Computed values

[HSE06 on r2SCAN+rVV10 geometries] wurtzite AlN alloyed with Mg and Zr at 8.33% and 8.33% of the cation sites, respectively, (0001) layer, -2% biaxial strain, one quasi-random Al₄₀Mg₄Zr₄N₄₈ structure, lowest polarization-inversion path found with no constraint on the path, 48 formula units (remark: not checked against measurements): ferroelectric switching energy barrier = 86.0 meV per formula unit
[HSE06 on r2SCAN+rVV10 geometries] polar orthorhombic (Pca21) Hf0.5Zr0.5O2 with Ti on 12.5% of the cation sites, (111) film at -2% biaxial strain, one quasi-random Hf14Zr14Ti4O64 cell, uniform polarization reversal with oxygen crossing the cation planes, through Pbcm (remark: not checked against measurements): ferroelectric switching energy barrier = 126.1 meV per formula unit